First-principles data

Ti2NbN3(110) surface (I4/mmm), 8.6 Å film by LDA (remark: doubtful: it includes the strain energy of another functional's geometry) -> surface energy 1.76 J/m^2
silver subfluoride (Ag2F) (P-3m1), (10-10) surface, 5.1 Å film by r²SCAN+D3(BJ) (remark: doubtful: it includes the strain energy of another functional's geometry) -> surface energy 0.90 J/m^2